Computed values

Y2Co3RuSi2Ge2 (Pm), 2 + 2 superlattice
functional: PBEsol
ΔEf: -0.8 eV/atom